Computed values

compound & space group & case & functional & result \\
\hline
ordered NiGe0.375Si0.625 & #8 & -2.4% uniaxial deformation along [010], cell otherwise fixed & PBEsol & N(E) within ~0.4 eV of EF 0.284 states/eV per atom; energy difference ΔE with respect to the unstrained lattice 5.443 meV per atom; uniaxial stress (tension positive) -5.759 GPa \\
TaNbO4 & Pmmm & - & PBEsol & N(E) within ~0.4 eV of EF 0.424 states/eV per atom; modulus of rigidity (Hill average) 102.8 GPa; Young's modulus E in the Hill approximation 272.7 GPa; polycrystalline Poisson's ratio ν (Hill average) 0.327; longitudinal sound velocity vl (polycrystalline) 7.059 km s⁻¹; polycrystalline shear wave velocity 3.582 km s⁻¹ \\